{"compound": "α-cristobalite SiO2(101) with 2.4 OSiMe3 and 2.4 OH per nm²", "system": "C atom (in a molecule with no bond to the surface; bonded to 3 H and C) of intact adsorbed acetic acid, coverage 0.61 per nm²", "method": "PBEsol ΔSCF on r2SCAN+rVV10 geometries", "remark": "not checked against measurements; one of several forms of this termination; at best metastable, as a reacted form is lower", "C 1s XPS chemical shift referenced to the C atom bonded to C and 3 H in the free AcOH molecule [eV]": -1.04}